HSE06+D3(BJ) run on 1T-VSe₂, (0001)-plane biaxial strain: +1.6%, cell clamped out of plane (remark: without LO-TO splitting) finished: top optical phonon = 344 cm-1
r²SCAN run on cubic HgTe (F-43m), -1.5% [110] uniaxial strain finished: density = 7.692 g/cm³, mean distance to the nearest neighbour = 2.844 Å, shortest distance from Te to its first shell of neighbours = 2.844 Å, longest distance from Te to its first shell of neighbours = 2.846 Å, mean transverse strain = 0.519 %; vs measured: unstrained HgTe (zincblende, F-43m): density = 8.12 g/cm³ (calculated from unit cell)
AM05+U run on LaIr₂Ga₂ (I4/mmm) finished: density of states within about 0.2 eV of the Fermi level = 0.460 states/eV per atom
HSE06 run on Ba₅SrS₂Se₄ (C2/m) finished: density = 4.653 g/cm³, mean distance to the nearest neighbour = 3.215 Å, lattice constant a = 23.89 Å, lattice constant b = 4.595 Å, lattice constant c = 7.963 Å, β of the conventional cell = 109.5 °
PBEsol run on 27R-SiC (R3m), under biaxial strain of -1.6% in the (0001) plane finished: computed smallest direct gap = 3.061 eV; vs measured: unstrained SiC (cubic, F-43m): smallest direct gap = 6.0 eV (300 K)
r2SCAN+SOC run on Mg₃Zn₂Sn (P4/mmm) finished: energy of formation = -0.06 eV/atom
mBEEF run on CaAgZnSi₂ (I-4m2) finished: volume = 18.4 Å³/atom
PET-MAD-S 1.6 (machine-learned potential) run on Cu₂Zn₃ (R-3m) finished: volume = 12.7 Å³/atom
PBEsol run on Mg₅ZnO₆ (P4/mmm), under biaxial strain of +2% in the (001) plane finished: lowest optical phonon at the zone centre (negative if imaginary) = 119.8 cm⁻¹, mean lattice thermal conductivity at 300 K = 15.33 W/(m K), lattice thermal conductivity across the c axis at 300 K = 17.55 W/(m K), lattice thermal conductivity along the c axis at 300 K = 10.88 W/(m K), mean lattice thermal conductivity at 300 K with a single isotope of each element = 15.80 W/(m K)
PBEsol run on AgGa₃As₂Te₂ (P-4m2) finished: lowest optical phonon at the zone centre (negative if imaginary) = 27.92 cm⁻¹
LDA run on HfIr₂In (P4/mmm) finished: energy of formation = -0.62 eV/atom
LDA run on ordered W₀.₅Mo₀.₅Ru (I4/mmm) finished: volume = 14.1 Å³/atom
r²SCAN run on YPdAs (F-43m) finished: volume = 21.3 Å³/atom
PBEsol run on AgInGa₄Te₃SSe₄ (Cm) finished: mean electron mass = 0.08 m_e
r²SCAN run on HgBi₂F₈ (C2/m) finished: static permittivity = 25.2
rev-vdW-DF2 run on ordered Si₀.₅Ge₀.₁₂₅Sn₀.₃₇₅ (Pmm2), pressure: 1 GPa finished: density of states within about 0.2 eV of the Fermi level = 0.043 states/eV per atom
PBEsol run on ScIn₂GaO₆ (P-6m2) finished: computed band gap = 1.86 eV
r²SCAN run on CaMgHf2O6 (Imm2) finished: mean electron mass = 0.66 m_e
r²SCAN run on W₂HfSi₂C₅ (P3m1), in the W₂TiSi₂C₅ lattice finished: density of states within about 0.2 eV of the Fermi level = 0.474 states/eV per atom
HSE06+D3 run on CBrN (Pmmn), at 8 GPa finished: computed smallest direct gap = 6.085 eV
r2SCAN+D3(BJ)-ATM run on TiZn₂Si (P4/mmm) finished: volume = 13.8 Å³/atom
PET-MAD-S 1.6 (machine-learned potential) run on YInTe₂ (Amm2) finished: bulk modulus = 46 GPa
PBEsol run on MgZn3Se4 (Pmm2) finished: energy of formation = -0.79 eV/atom
PBEsol+DMFT run on NiSi₂ (Fm-3m) finished: largest lasting moment of a d shell in the paramagnet = 0.023 μB, largest instantaneous moment of a d shell = 0.972 μB, mass enhancement of the quasiparticles = 1.061
HSE06 run on ordered Ga₀.₂₅Sc₀.₂₅In₀.₅N (Cm), under biaxial strain of -2% in the (100) plane finished: lowest optical phonon at the zone centre (negative if imaginary) = 125.7 cm⁻¹
HSE06 run on Y₂Co₂RhSn (C2/m), in the Y₂Co₂RhGe lattice finished: density of states within about 0.2 eV of the Fermi level = 0.516 states/eV per atom
PBEsol run on ordered CaS₀.₅Te₀.₅ (P4/mmm) (remark: without LO-TO splitting) finished: top optical phonon = 240 cm-1
r²SCAN run on ordered Sr₂AsCl₀.₅Br₀.₅ (P2/m), under biaxial strain of +1% in the (100) plane finished: lattice constant a = 7.668 Å, lattice constant b = 4.579 Å, lattice constant c = 7.931 Å, density = 3.911 g/cm³, mean distance to the nearest neighbour = 3.133 Å, shortest distance from Cl to its first shell of neighbours = 3.325 Å
r²SCAN run on Ba₂Sr₃Pt (C2/m) finished: lattice constant a = 7.482 Å, lattice constant b = 22.65 Å, lattice constant c = 4.491 Å, density = 3.996 g/cm³, mean distance to the nearest neighbour = 3.483 Å, mean distance from Pt to its 6 nearest neighbours = 3.008 Å
PBEsol run on NaAg₂AlCl₆ (R3) finished: mean electron mass = 0.33 m_e
PBEsol run on Ag2Ga2SeSTe2 (P1) finished: volume = 26.0 Å³/atom
PET-MAD-S 1.6 (machine-learned potential) run on ordered Zn₀.₅Cd₀.₅SnPAs (C2), +3% [001] uniaxial strain finished: volume = 25.6 Å³/atom